First-principles data

Calculations on cubic PrPtSb [F4̄3m, cubic] (temperature: 300) with PBEsol yield a largest principal value of the PBEsol BTE lattice thermal conductivity tensor at 300 K of 2.85 W/mK, a PBEsol-BTE mean phonon thermal conductivity at 300 K neglecting phonon-isotope scattering of 2.85 W/mK, a four-phonon scattering fraction for heat-carrying phonons at 300 K (BTE, PBEsol) of 12 % and a mean free path at which the normalised cumulative κph reaches 0.5 at 300 K in PBEsol BTE calculations of 56.8 nm.

Calculations on beta-VO(PO4) [Pnma] (temperature: 300) with PBEsol yield a largest principal value of the PBEsol BTE lattice thermal conductivity tensor at 300 K of 8.57 W/mK, a PBEsol-BTE mean phonon thermal conductivity at 300 K neglecting phonon-isotope scattering of 4.78 W/mK, a four-phonon scattering fraction for heat-carrying phonons at 300 K (BTE, PBEsol) of 11 % and a mean free path at which the normalised cumulative κph reaches 0.5 at 300 K in PBEsol BTE calculations of 15.2 nm.

Calculations on rhombohedral Th₂O₂NF [R3̄m, rhombohedral] (temperature: 300) with PBEsol yield a largest principal value of the PBEsol BTE lattice thermal conductivity tensor at 300 K of 10.91 W/mK, a smallest eigenvalue of κ_lat (PBEsol, phonon BTE, T = 300 K) of 4.86 W/mK, a lattice thermal conductivity anisotropy κ_max/κ_min at 300 K (PBEsol, BTE) of 2.24, a PBEsol-BTE mean phonon thermal conductivity at 300 K neglecting phonon-isotope scattering of 8.90 W/mK, a mean relative phonon linewidth at 300 K (BTE, PBEsol) of 1.7 % and a κC/(κP + κC) at T = 300 K (PBEsol phonon BTE) of 4 %.

With PBEsol, we obtain for hexagonal RaThN₂ [P6₃/mmc, hexagonal] (temperature: 300) a largest principal value of the PBEsol BTE lattice thermal conductivity tensor at 300 K of 3.32 W/mK, a smallest eigenvalue of κ_lat (PBEsol, phonon BTE, T = 300 K) of 3.21 W/mK, a lattice thermal conductivity anisotropy κ_max/κ_min at 300 K (PBEsol, BTE) of 1.03, a PBEsol-BTE mean phonon thermal conductivity at 300 K neglecting phonon-isotope scattering of 3.25 W/mK, an average relative phonon linewidth at 300 K (PBEsol) of 5.8 % and a κC/(κP + κC) at T = 300 K (PBEsol phonon BTE) of 9 %.

With PBEsol, we obtain for BaAl2S4 [I422] (temperature: 300) a largest principal value of the PBEsol BTE lattice thermal conductivity tensor at 300 K of 8.26 W/mK, a PBEsol-BTE mean phonon thermal conductivity at 300 K neglecting phonon-isotope scattering of 4.13 W/mK, a four-phonon scattering fraction for heat-carrying phonons at 300 K (BTE, PBEsol) of 9 % and a mean free path at which the normalised cumulative κph reaches 0.5 at 300 K in PBEsol BTE calculations of 14.0 nm.

With PBEsol, we obtain for rhombohedral lanthanum aluminum oxide [R3̄c, rhombohedral] (temperature: 300, grain: 20) a largest principal value of the PBEsol BTE lattice thermal conductivity tensor at 300 K of 9.29 W/mK, a PBEsol-BTE mean phonon thermal conductivity at 300 K neglecting phonon-isotope scattering of 7.94 W/mK, a four-phonon scattering fraction for heat-carrying phonons at 300 K (BTE, PBEsol) of 11 % and a mean free path at which the normalised cumulative κph reaches 0.5 at 300 K in PBEsol BTE calculations of 3.4 nm.

With PBEsol, we obtain for tetragonal Ga₂B₄P₅O₂₀(PO₄) [P4̄, tetragonal] (temperature: 300) a largest principal value of the PBEsol BTE lattice thermal conductivity tensor at 300 K of 9.45 W/mK, a PBEsol-BTE mean phonon thermal conductivity at 300 K neglecting phonon-isotope scattering of 7.36 W/mK, a four-phonon scattering fraction for heat-carrying phonons at 300 K (BTE, PBEsol) of 31 % and a mean free path at which the normalised cumulative κph reaches 0.5 at 300 K in PBEsol BTE calculations of 15.5 nm.

Calculations on RaB2S4 [I4] (temperature: 300) with PBEsol yield a largest principal value of the PBEsol BTE lattice thermal conductivity tensor at 300 K of 17.44 W/mK, a smallest eigenvalue of κ_lat (PBEsol, phonon BTE, T = 300 K) of 1.97 W/mK, a lattice thermal conductivity anisotropy κ_max/κ_min at 300 K (PBEsol, BTE) of 8.85, a PBEsol-BTE mean phonon thermal conductivity at 300 K neglecting phonon-isotope scattering of 7.33 W/mK, a mean relative phonon linewidth at 300 K (BTE, PBEsol) of 1.9 % and a κC/(κP + κC) at T = 300 K (PBEsol phonon BTE) of 3 %.